Q: What does DFT-r2SCAN give for cubic Y2O3 (Ia-3)?
A: The strongest IR peak position is 360 cm^-1, the absolute infrared intensity of the most intense band is 1561 km/mol, the sum of IR intensities is 4200 km/mol and the highest LO frequency of the IR-active modes is 620 cm^-1.

Task: estimate the r²SCAN+U and HSE06 result for Li2NiMn2O6 (Cmce) (remark: has imaginary modes).
Answer: high-frequency dielectric constant ε_∞ 4.82, refraction index 2.19, birefringence Δn 0.671, reflectance in the transparent region below the gap 0.140, electronic polarizability 14.5 Å³ per formula unit and highest LO frequency of the IR-active modes 710 cm^-1

Task: estimate the DFT-r2SCAN result for triclinic CeHf3O8 (P1).
Answer: specific heat capacity at 300 K 0.294 J g⁻¹ K⁻¹

Q: What does PBEsol + SOC give for Ta5Al3C (P63/mcm)?
A: The temperature coefficient of resistivity at 300 K is 0.37 % per K, the ρ(77 K) is 11 μΩ·cm, the 8 nm wire resistivity at 300 K along the best of three axes is 44 μΩ·cm, the current-weighted carrier mean free path ℓ (300 K) is 5.1 nm, the Drude scattering time τ at 300 K is 13 fs and the electronic thermal conductivity LσT at 300 K (Wiedemann–Franz) is 11 W m⁻¹ K⁻¹.

Task: estimate the DFT-r2SCAN result for zircon-type cerium(IV) silicate (absolute temperature 300 K).
Answer: median phonon mean free path for heat conduction 37 nm, median group velocity of heat-carrying phonons 3.5 km s⁻¹ and thermal-conductivity-weighted median phonon lifetime 10 ps

Q: What does DFT-r2SCAN give for Ba4Hf3TiO12 (Amm2)?
A: The phonon cut-off frequency ν_max is 818 cm^-1, the phonon band centre is 290 cm^-1, the Debye temp. (from avg. phonon frequency) is 557 K, the max. phononic bandgap width is 65 cm^-1, the vibrational zero-point energy is 54.0 meV/atom and the heat capacity per unit mass at constant volume and 298 K is 0.311 J g⁻¹ K⁻¹.

Q: What does DFT-r2SCAN give for monoclinic Ca5MgS6 (C2/m) (absolute temperature 600 K)?
A: The lattice thermal conductivity along the a axis within a single 100 nm grain is 3.1 W m⁻¹ K⁻¹, the b-axis lattice thermal conductivity of a single 100 nm grain is 3.0 W m⁻¹ K⁻¹ and the c-axis lattice thermal conductivity of a single 100 nm grain is 3.1 W m⁻¹ K⁻¹.

Task: estimate the r²SCAN + SOC result for electrons in BaSr3Bi2O (I4mm) (remark: The undoped crystal's own electrons and holes change the coefficient by 10 μV/K or more up to 10¹⁸ per cm³ at 900 K, and the second set's often at heavier doping and lower temperature too. Those values hang on the gap, and on giving electrons and holes the same relaxation time. r2SCAN usually makes a gap too narrow. HSE06 gives these bands a gap of 0.68 eV).
Answer: Seebeck coefficient at 300 K and a carrier concentration of 1e+18 cm⁻³ -321 uV/K, Seebeck coefficient at 300 K and a carrier concentration of 1e+19 cm⁻³ -144 uV/K and Seebeck coefficient at 300 K and a carrier concentration of 1e+20 cm⁻³ -45 uV/K